- monoclinic Zr2TiSn2Se10 [No. 12], sheet, thickness 1 layer: HSE06+D3 calculated minimum direct energy gap 1.168 eV
- monoclinic Ta4MoS3Se7 [No. 8], chlorine at the sulfur position (Cl_S) (site 1 of 3), 1/9 substitution: vdW-DF-cx (remark: doubtful: it includes the strain energy of another functional's geometry) ΔE_sub -0.63 eV
- cubic W3Ge [No. 223], neutral germanium antisite on the tungsten site (Ge_W), W-rich limit, 32-atom supercell: PBEsol E_form 0.79 eV
- tetragonal AgCuAl3 [No. 107]: rev-vdW-DF2 average DOS within approximately ±0.2 eV of the Fermi level 0.334 states/eV per atom
- tetragonal ZrNi2Si2 [No. 139], silver at the zirconium position (Ag_Zr), 1/5 substitution: optPBE-vdW average DOS within approximately ±0.4 eV of the Fermi level 0.578 states/eV per atom
- orthorhombic Ca3Ga2Ge2 [No. 71], (010) slab, 11.1-Å-thick slab: HSE06 average DOS within approximately ±0.2 eV of the Fermi level 0.310 states/eV per atom
- BaNi2Ga2 [I4/mmm], (100) surface, 6.2 Å film: r2SCAN surface energy per unit area 0.91 J m⁻²
- trigonal RuNiCu9Al [No. 156], neutral copper vacancy (V_Cu) (next to 3 Al, 10 Cu and 1 Ru), calculated in a cell of 36 atoms: PBEsol average DOS within approximately ±0.4 eV of the Fermi level 0.677 states/eV per atom
- tetragonal AgAuSn2Sb2 [No. 115]: MACE-MPA-0 (machine-learned potential) elastic Debye temperature θ_D 73.52 K
- RuNi4Al5 [P4/mmm], (110) surface, 6.2 Å film: r2SCAN+rVV10 electron work function 4.86 eV
- orthorhombic CaSn3S4 [No. 65], bromine at the sulfur position (Br_S) (next to 2 Ca and 4 Sn), 1/16 substitution: r2SCAN (remark: doubtful: the cells may differ in a second way, such as a distortion that only some of them made, so their differences needn't come from the stated change) a 8.499 Å, change in cell volume per atom 4.279 %
- Cd2HgS2Se [Imm2], As substituting for Se, 1 in 5: r2SCAN calculated widest gap in the density of states around E_F 0.321 eV, calculated E_LUMO − E_HOMO 0.049 eV